First-principles data

Ge₅Si₃ in P3m1 by PW91 -> cell volume per atom 22.6 Å³ per atom